When YCo3Ga2 in P-62m is calculated with r²SCAN, the theoretical Eg is 0.0 eV.